1. bare Mo(110), ordered monolayer of the amine C4H11N (R-NH2 → RNH2*, R = butyl): BEEF-vdW on rev-vdW-DF2 geometries (remark: not checked against measurements; a small difference, which magnifies errors) reaction energy per additional molecule as coverage goes from 3.58 to 4.09 nm⁻² (negative if favourable) -0.3 eV, reaction energy per additional molecule as coverage goes from 4.09 to 4.77 nm⁻² (negative if favourable) -1.0 eV
2. clean Cu(111), inhibitor layer of hexanethiol (bound by HexSH → C6H13S* + ½ H2), 1.48 nm² cell: rev-vdW-DF2//r2SCAN+rVV10 (remark: r2SCAN+rVV10 missed its lab check on layers' densities and losses) mean reaction energy of the molecules added between 4 and 4.7 per nm² -1.37 eV, mean reaction energy of the molecules added between 4.7 and 5.4 per nm² -1.09 eV, mean reaction energy of the molecules added between 5.4 and 6.1 per nm² -1.60 eV, mean reaction energy of the molecules added between 6.1 and 6.7 per nm² 2.44 eV